* LuTaO4 (space group Cmc21), +3% uniaxial strain along [001], other dimensions held: TASK m_h* (harmonic average over directions) 2.032 m_e